Computed values

CsCl-type RuSi [Pm-3m, No. 221], Pb substituting for Ru, 6.25% Pb by optB88-vdW -> electronic density of states near the Fermi level (within about 0.4 eV) 0.345 states/eV per atom